Calculated properties

orthorhombic CaNi2Si (#62) was studied in r2SCAN, where its root-mean-square band velocity at E_F equals 3.19 10⁵ m/s.
Within r2SCAN, Sc4Sn2Ge (I-42d) is found to have a root-mean-square band velocity at E_F of 1.86 10⁵ m/s.
Within r2SCAN, tetragonal Nb5Ga3 (#140) is found to have a root-mean-square band velocity at E_F of 3.02 10⁵ m/s.
Within r2SCAN, antiperovskite SrPt3P is found to have a root-mean-square band velocity at E_F of 4.62 10⁵ m/s and a middle plasma frequency divided by the lowest of 1.0.
tetragonal Ir2FeAl (#123) was studied in r2SCAN, where its root-mean-square band velocity at E_F equals 2.44 10⁵ m/s.
Within r2SCAN, monoclinic Ta2W2Al11 (#12) is found to have a root-mean-square band velocity at E_F of 2.11 10⁵ m/s.
Within r2SCAN, orthorhombic Y2CoRhB4 (#31) is found to have a root-mean-square band velocity at E_F of 1.77 10⁵ m/s.
Within r2SCAN, tetragonal Tc5Si3 (#140) is found to have a root-mean-square band velocity at E_F of 2.32 10⁵ m/s.
Within r2SCAN, rhombohedral Hf5H3 (#166) is found to have a root-mean-square band velocity at E_F of 3.84 10⁵ m/s and a middle plasma frequency divided by the lowest of 4.0.
Within r2SCAN, rhombohedral Ca3Hg4Te (#166) is found to have a root-mean-square band velocity at E_F of 6.11 10⁵ m/s and a middle plasma frequency divided by the lowest of 7.5.
tetragonal ZrGa (#141) was studied in r2SCAN, where its root-mean-square band velocity at E_F equals 4.07 10⁵ m/s.
orthorhombic TaRhP (#62) was studied in r2SCAN, where its root-mean-square band velocity at E_F equals 2.98 10⁵ m/s and its ħω_p,max − ħω_p,min (r²SCAN) equals 0.09 eV.